DFT results

YZr₃N₄ (Pm3̄m)
functional: r2SCAN
spread of the superconducting gap over the Fermi surface in r2SCAN, with any correction for spin-orbit coupling: 52 %
London penetration depth without defects in r2SCAN, with any correction for spin-orbit coupling: 35 nm
coherence length without defects in r2SCAN, with any correction for spin-orbit coupling: 89 nm
product of λ and the phonons' mean square energy in r2SCAN, with any correction for spin-orbit coupling: 1026 meV²
logarithmic mean energy of the phonons that couple in r2SCAN, with any correction for spin-orbit coupling: 30.3 meV

nickeline (NiAs) (P63/mmc)
functional: r2SCAN
spread of the superconducting gap over the Fermi surface in r2SCAN, with any correction for spin-orbit coupling: 153 %
London penetration depth without defects in r2SCAN, with any correction for spin-orbit coupling: 36 nm
coherence length without defects in r2SCAN, with any correction for spin-orbit coupling: 940 nm
product of λ and the phonons' mean square energy in r2SCAN, with any correction for spin-orbit coupling: 133 meV²
logarithmic mean energy of the phonons that couple in r2SCAN, with any correction for spin-orbit coupling: 13.5 meV
depairing current density without defects: 8.3 MA/cm²